First-principles data

[PBE+D3(BJ)] SnTaVS6 [P312]: magnetic moment = 0.13 μB/atom
[DFT (PBEsol)] AlCo [P-6m2], (11-20) face, 8.1 Å thick film: magnetic moment = 0.31 μB/atom
[BLYP] V2MnFe [P4/mmm]: magnetic moment = 0.14 μB/atom
[optB88-vdW] B2 FeRh [Pm-3m], (110) surface, 4.3 Å film: magnetic moment = 2.14 μB/atom
[DFT (PBE)] β-manganese monoboride, (001) face, 8.2 Å thick film: magnetic moment = 0.80 μB/atom
[DFT (PBEsol)] dimanganese antimonide [P4/nmm], (100) face, 3.9 Å thick film (remark: not the ground state): magnetic moment = 2.25 μB/atom
[r2SCAN meta-GGA] Mn2AlAs [P21], (100) face, 4.7 Å thick film: magnetic moment = 1.65 μB/atom
[MS2] Li2MnO2F [Cc], (010) face, 8.7 Å thick film: magnetic moment = 0.67 μB/atom
[DFT-LDA] fct PtFe, (110) face, 9.5 Å thick film: magnetic moment = 1.63 μB/atom
[DFT-LDA] TiRuV2O6 [R3]: magnetic moment = 0.40 μB/atom
[DFT (PBEsol)] Fe5Co4Ni [P4/mmm], (110) face, 5.9 Å thick film: magnetic moment = 2.16 μB/atom
[DFT (PBEsol)] ZrFe6Si3Ge3 [P3m1] (remark: not the ground state): magnetic moment = 0.58 μB/atom
[DFT (PBEsol)] rutile vanadium(IV) oxide [P42/mnm], (100) face, 11.3 Å thick film: magnetic moment = 0.33 μB/atom
[DFT (PBE)] CuMnSe2 [R-3m], (11-20) face, 7.4 Å thick film: magnetic moment = 1.00 μB/atom
[DFT-LDA] manganese monosulfide [Fm-3m], (110) face, 6.8 Å thick film: magnetic moment = 1.69 μB/atom
[DFT (PBE)] TaNb2Co3Ge2Si [Amm2]: magnetic moment = 0.17 μB/atom